Calculated properties

Q: What does HSE06 ΔSCF on r²SCAN+rVV10 geometries give for a surface Ga atom (bonded to 3 O, and to N of the adsorbate; level with the adsorbate-free surface's top heavy atom) beside reacted SiH3(NiPr2) (split into C6H16NSi (on Ga and O) and H (on Ga)) on pristine β-Ga2O3(010) (adsorption density 0.73 nm⁻²) (remark: its lab check passed, but had no case like this; the surface is metastable, as it has a lower form; its calibration, in a metal, may not carry over; other products may be lower)?
A: The BE(Ga 2p3/2) relative to E_vac of the surface prior to adsorption (single-line experimental calibration) is 1123.80 eV.

Task: estimate the DFT-HSE06 result for H_i near the amorphous-SiO2/β-Ga2O3(-201) heterointerface (5.2 Å into the β-Ga2O3 from interface 1, bonded to 1 O at charge +1, bonded to 1 Ga at charge -1, Fermi level at the VBM of β-Ga2O3, against H2 molecules) (remark: one site in one model; its depth differs with its charge; not checked against measurements).
Answer: formation energy of the defect with charge q = +1 -3.20 eV